hydroxylated monoclinic ZrO2(-111), with 4.5 bridging OH per nm², I atom (bonded to Hf; one of 2 alike) of intact adsorbed HfI4, coverage 0.75 per nm² / HSE06 ΔSCF on r²SCAN+rVV10 geometries (remark: its lab check passed, but had no case like this; a bond of the surface opens) / core-level I 3d5/2 binding energy (from the vacuum level of the adsorbate-free surface, calibrated to one measured line) 623.37 eV
clean (10-10)-oriented GaN surface, I atom (bonded to Si, and to Ga of the surface; one of 2 alike) of intact adsorbed SiH2I2, coverage 1.01 per nm² / PBEsol ΔSCF on r²SCAN+rVV10 geometries (remark: its lab check passed, but had no case like this; at best metastable, as a reacted form is lower) / core-level I 3d5/2 binding energy (from the vacuum level of the adsorbate-free surface, calibrated to one measured line) 626.34 eV
bare α-Al2O3(0001), I atom (bonded to Ti, and to Al of the surface; I-Ti 2.88 Å, I-surface Al 2.61 Å) of intact adsorbed TiI4, coverage 0.73 per nm² / r²SCAN ΔSCF on r²SCAN+rVV10 geometries (remark: its lab check passed, but had no case like this; partly dissociated, with a bond stretched by over 18%; at best metastable, as a reacted form is lower) / core-level I 3d5/2 binding energy (from the vacuum level of the adsorbate-free surface, calibrated to one measured line) 625.11 eV
clean Mo(110) surface, I atom (bonded to Ti, and to 3 Mo of the surface; one of 2 alike) of intact adsorbed TiI4, coverage 0.89 per nm² / PBEsol ΔSCF on r²SCAN+rVV10 geometries (remark: its lab check passed, but had no case like this; partly dissociated, with a bond stretched by over 18%; at best metastable, as a reacted form is lower) / core-level I 3d5/2 binding energy (from the Fermi level, calibrated to one measured line) 620.41 eV